Computed values

r²SCAN gives Mg at the Σ11 (113)[1-10] symmetric tilt grain boundary in bcc Mo (one solute atom per 0.99 nm²) (remark: not checked against measurements) a free surface segregation energy E_seg (bulk Mo substitutional reference, most stable site on either fracture surface, exothermic negative) of -1.95 eV.